{"compound": "h-BN-like GaN with 8.33% B substitution on the cation sublattice, layers constrained to be planar", "system": "epitaxially strained to the (0001) plane of the wurtzite phase at +1% biaxial strain, single Ga₄₄B₄N₄₈ SQS", "method": "HSE06 on r²SCAN+rVV10 geometries", "remark": "not checked against measurements", "highest filled level relative to the wurtzite film's (aligned at the anions) [eV]": -0.02, "lowest empty level relative to the wurtzite film's (aligned at the anions) [eV]": 0.01}
{"compound": "layered hexagonal (held flat) GaN with Lu on 8.33% of the cation sites", "system": "clamped to the wurtzite phase's (0001) plane at +3% biaxial strain, one quasi-random Ga44Lu4N48 cell", "method": "HSE06 on r²SCAN+rVV10 geometries", "remark": "not checked against measurements", "highest filled level relative to the wurtzite film's (aligned at the anions) [eV]": 0.43, "lowest empty level relative to the wurtzite film's (aligned at the anions) [eV]": 0.32}